Formula	Symmetry	System	observed	Method	Remark	Heat of formation [eV atom⁻¹]
Al2SeS	Cm, no. 8	-	-	PET-OMat-S+D3(BJ) (machine-learned potential)	-	-0.78
TaSi4C3Ge2	R3m, no. 160	-	-	optB88-vdW	-	0.11
AuFeTe2	Cm	-	-	PBEsol	-	0.16
Zn2RbBO3Cl2	R32, no. 155	-	-	r2SCAN	-	-2.06
PtRuO4	Cmmm, no. 65	-	-	SevenNet-l3i5 (machine-learned potential)	-	-0.79
FeNbSb half-Heusler	-	-	-	LDA	-	-0.39
o-HfO2	Pca2_1, no. 29	-	HfO2 (monoclinic, P21/c): formation enthalpy -1144.7 kJ/mol (298 K)	PBE	doubtful: it includes the strain energy of another functional's geometry	-3.59
Ta2LiNaO6	Cmmm, no. 65	-	-	MACE-MPA-0+D3(BJ) (machine-learned potential)	-	-2.83
Sn2Au3Ag3	R3m, no. 160	-	-	SevenNet-l3i5 (machine-learned potential)	-	-0.04
Mo2PS2	R-3m, no. 166	-	-	vdW-DF-cx	doubtful: it includes the strain energy of another functional's geometry	-0.62
ScCl2	Fm-3m, no. 225	-	-	PET-OMat-S (machine-learned potential)	-	-1.80
Nb5C2N3	R-3m, no. 166	-	-	PBEsol	-	-1.00
MoZrN2	P-3m1, no. 164	-	-	r2SCAN	-	-0.94
Al4CuPt3	R3, no. 146	-	-	vdW-DF2	-	-0.83
Y2Rb2S3O	Pm, no. 6	-	-	r2SCAN	-	-2.32
TiWO4	Cmmm, no. 65	-	-	TPSS	doubtful: it includes the strain energy of another functional's geometry	-2.40
Ti3Hf3C4	P3m1, no. 156	-	-	PBE	doubtful: it includes the strain energy of another functional's geometry	-0.73
CdCl2	Pnnm, no. 58	-	CdCl2 (R-3m): formation enthalpy -389 kJ/mol (298 K)	PBEsol	-	-1.12
HfGeO4	I-4m2, no. 119	-	-	MACE-MPA-0 (machine-learned potential)	-	-2.66
BiCd3PAs2	P-6m2, no. 187	-	-	MACE-MPA-0 (machine-learned potential)	-	0.06
VCrKO4	Pmmn, no. 59	-	-	PBE+U	-	-2.39
W5Ge3Si7	Fmm2, no. 42	-	-	PBE	-	-0.19
ZrSn2SiGe4	Pm, no. 6	-	-	LDA	-	0.21
InGa2P2Bi	P3m1, no. 156	-	-	LDA	-	-0.15
Pb5C4Ge	R3m, no. 160	-	-	PET-MAD-S 1.6 (machine-learned potential)	-	1.26
wurtzite AlSb	P63mc	-	AlSb (zincblende, F-43m): formation enthalpy -0.26 eV/atom (300 K)	PET-OMAD-S (machine-learned potential)	-	-0.12
ZrSn2Se6	-	atomically thin sheet	-	PET-OMAD-S (machine-learned potential)	-	-0.63
GaInAsSb	Pmn2_1, no. 31	-	-	SevenNet-0 (machine-learned potential)	-	-0.19
Pb2Si2CGe3	Pm, no. 6	-	-	r²SCAN+rVV10	doubtful: it includes the strain energy of another functional's geometry	0.40
PtCo3Cu2	Cmmm, no. 65	-	-	PBEsol	-	0.19
CdSiMoO6	P312, no. 149	-	-	r2SCAN	-	-2.17
NbHfO4	Cmmm, no. 65	-	-	PBE	-	-2.91